crystal, space group, theory, mean electron effective mass [electron masses], measured
CsI6LiTc, #149, r2SCAN+rVV10, 5.20, -
AgI6Li2Sc, #146, r2SCAN+rVV10, 4.60, -
Br3CrH9N3, #2, r2SCAN+U+rVV10, 6.50, -
C15H12N6OPbS2, #2, r2SCAN+rVV10, 4.00, -
C20H20I3N4O2Re, P-1, r2SCAN+rVV10, 9.90, -
BiCaISr, #166, r2SCAN+rVV10, 1.10, -
K2AsP2, Fmmm, r2SCAN+rVV10, 0.98, -
HIK, #160, r2SCAN+rVV10, 0.59, -
PbMn2SnO8, Cmmm, r2SCAN+U, 0.40, -
C5H6ClN3O, #14, r2SCAN+rVV10, 7.10, -
BeSnTe4Tl2, #121, r2SCAN+rVV10, 0.33, -
Cl5La3O4Ti, #62, r2SCAN, 2.90, -
AuRbS3Si, #12, r2SCAN+rVV10, 0.40, -
double perovskite EuO6SbSr2, -, r2SCAN, 15.00, -
boron triiodide, #176, r2SCAN+rVV10, 2.10, -
MgO6W2, #31, r2SCAN+U, 1.70, -
AgInSe4Si, #82, r2SCAN+rVV10, 0.21, -
rubidium hydrogen sulfate, #14, r2SCAN, 0.53, -
In2Se3, C2/m, r2SCAN+rVV10, 0.54, In2Se3 (phase not stated): electron mass = 0.24 m_e
As2Li3Pr, #164, r2SCAN, 0.30, -
O7P2V2, #12, r2SCAN+U, 0.62, -
BiInNa2Se4, #10, r2SCAN+rVV10, 0.24, -
Br6Cs2GeNi, #225, r2SCAN+U+rVV10, 1.10, -
CeCsSTe, #187, r2SCAN+rVV10, 5.10, -
BiCl3, P-31m, r2SCAN+rVV10, 0.83, -
CaBr2·H2O, Pnma, r2SCAN+rVV10, 0.71, -
ordered MgTe0.8S0.2, #119, r2SCAN+rVV10, 0.31, -
ISmTe, #59, r2SCAN+rVV10, 0.80, -
PbRuTeO6, P312, r2SCAN, 25.00, -
ordered Cs0.25Rb0.75H, #139, r2SCAN+rVV10, 0.50, -
CuTa2O6, C2/m, r2SCAN, 5.40, -
Ca2GdO6Os, #12, r2SCAN, 0.90, -